Computed values

Crystal  Case  Functional  Remark  Result
gaseous W(O)H  name: hydridooxotungsten  ωB97X-D3(BJ)  -  harmonic vibrational wavenumber (mode 1 of 3, in increasing order) 550 cm⁻¹; harmonic vibrational wavenumber (mode 2 of 3, in increasing order) 1053 cm⁻¹; harmonic vibrational wavenumber (mode 3 of 3, in increasing order) 1872 cm⁻¹
a-HfO2 (6.7 OH/nm²)  reaction [C6H13S]* + HfCp(NMe2)3 → NMe2* + [C6H13S]Hf(C5H5)(NMe2)2 (HfCp(NMe2)3 = (cyclopentadienyl)tris(dimethylamido)hafnium) at a full inhibitor layer of hexanethiol (bound by HexSH + OH* → C6H13S* + H2O; 4.2 per nm²), less one molecule per cell,, lateral cell area 1.19 nm², under 10 Pa of gas  transition-state theory on rev-vdW-DF2//r2SCAN+rVV10  not checked against measurements; from a constrained structure, not a true saddle; one patch of a glass that a learned potential made; with estimated vibrations  Arrhenius parameter Ea for the rate constant from the adsorbed state at 250 °C 1.85 eV; base-10 logarithm of the unimolecular rate constant from the adsorbed state in s⁻¹ at 250 °C -9.8; common logarithm of the rate coefficient for the reverse process (per second) at 250 °C -4.5; log10 of the reaction probability per surface collision at 250 °C -21.9
gaseous Co(SiH3)(CO)4⁺  doublet, cation of: tetracarbonyl(silyl)cobalt  ωB97X-D3(BJ)  -  largest ∠C–Co–Si 173 degrees
polar orthorhombic (Pca21) Hf0.5Zr0.5O2 with Ga on 6.25% of the cation sites and compensating vacancies on 1.56% of the O sites  (111) film, equibiaxial strain +1%, one SQS realization, cell contents Hf15Zr15Ga2O63  r2SCAN+rVV10  -  effective coordination number around Ga 5.0; mean bond length around Ga 1.973 Å; effective coordination number around Hf 6.6; mean bond length around Hf 2.132 Å; effective coordination number around Zr 6.5; mean bond length around Zr 2.140 Å